Task: estimate the PW91 result for a neutral Mo-on-W antisite (site 1 of 2) in WMoN2 in P3m1 (under -2% of biaxial strain in the (0001) plane, 32-atom cell, from the pure elements) (remark: doubtful: it includes the strain energy of another functional's geometry).
Answer: defect formation energy -0.31 eV

Q: What does GFN1-xTB (tight binding) give for P substituting for S in NbMoSSe3 in P3m1 (1 in 4) (remark: doubtful: it relaxed to a cell whose proportions differ from the given one's by over 8%)?
A: The D(E) averaged from about 0.4 eV below to about 0.4 eV above EF is 0.426 states/eV per atom.

Q: What does DFT-PBE give for BaHfO2 in R3m (remark: doubtful: the gap is so narrow that the bands may be crossed or inverted)?
A: The theoretical minimum direct energy gap is 0.191 eV.

Q: What does optB86b-vdW give for V substituting for Mn in MnCo2Ge in Fm-3m (25% V)?
A: The D(E) averaged from about 0.4 eV below to about 0.4 eV above EF is 0.526 states/eV per atom, the spin polarization ratio near the Fermi energy is 40.62 %, the net spin magnetisation per cell is 18.09 μB and the maximum atom-resolved spin moment is 3.078 μB.